- pristine Cu(111), N atom (bonded to C and W) of intact adsorbed W(NtBu)2(NMe2)2, surface coverage 0.67 nm⁻²: r²SCAN on r²SCAN+rVV10 geometries (remark: a charge-transfer final state, so the main line may lie higher) QTAIM charge of N in the presence of the core hole, including the hole's charge -1.13 e, number of electrons gained by the adsorbate on core-hole formation from Bader analysis, which overestimates the charge transfer 0.80
- wurtzite gallium mononitride, Be–Ca defect pair (Beᵢ–Ca_{Ga}), defect charge of +1: r²SCAN Bader charge on a single N atom at 0.4 Å from the defect centre -1.89 e, Ga Bader charge averaged over 2 atoms located 2.0 Å from the center of the defect 1.58 e, Bader charge on a single Ga atom at 2.2 Å from the defect centre 1.60 e, N Bader charge averaged over 2 atoms located 3.0 Å from the center of the defect -1.84 e, net Bader charge of one nitrogen atom located 3.3 Å from the center of the defect, for the lower-valued of 2 kinds of site there -1.67 e, Bader charge of one N atom 3.3 Å from the defect center (higher value of the 2 types at that distance) -1.61 e
- hydroxylated α-Al2O3(0001), with 5.1 terminal OH and 5.1 bridging OH per nm², N atom (in C9H17N2Zr; bonded to 2 C and Zr; one of 2 alike) of the adsorbed product of the step O-H* + ZrCp(NMe2)3 → O-Zr(C5H5)(NMe2)2* + HNMe2, coverage 0.73 per nm²: r²SCAN on r²SCAN+rVV10 geometries (remark: the product may have lower forms) Bader atomic charge q(N) in the electronic ground state -1.31 e, QTAIM charge of N in the presence of the core hole, including the hole's charge -1.21 e, number of electrons gained by the adsorbate on core-hole formation from Bader analysis, which overestimates the charge transfer 0.08, range (max − min) of N 1s shifts over like atoms in the initial-state approximation 0.26 eV
- h-boron nitride (P6₃/mmc), H–Mg defect pair (Hᵢ–Mg_{B}), at the experimental lattice parameters, charge state 0: r²SCAN Bader charge on a single N atom at 1.4 Å from the defect centre -2.02 e, N Bader charge averaged over 2 atoms located 1.7 Å from the center of the defect -2.20 e, B Bader charge averaged over 2 atoms located 2.4 Å from the center of the defect 2.22 e, B Bader charge averaged over 2 atoms located 2.6 Å from the center of the defect 2.21 e, B Bader charge averaged over 2 atoms located 2.7 Å from the center of the defect 2.21 e, Bader charge on a single N atom at 3.2 Å from the defect centre -2.27 e